Simulation summary

[PET-OMAD-S (machine-learned potential)] TiNbN2 (space group P-6m2): volume = 9.9 Å³/atom
[DFT (LDA)] cobalt bromide (space group P-3m1), FM: volume = 20.6 Å³/atom